First-principles data

Within r2SCAN+rVV10, a C atom (in C12H21O2Ti; bonded to 3 H and C; one of 5 alike) of the adsorbed product of the step O-H* + Ti(C5Me5)(OMe)3 → O-Ti(C5Me5)(OMe)2* + MeOH on OH-terminated anatase TiO2(001) (4.7 terminal OH nm⁻²) (adsorption density 0.78 nm⁻²) (remark: the real surface's full reconstruction is left out; the product may have lower forms) is found to have a d(C–H) of 1.09 Å, a d_C-C of 1.49 Å and a perpendicular height above the outermost heavy atom of the adsorbate-free substrate of 4.2 Å.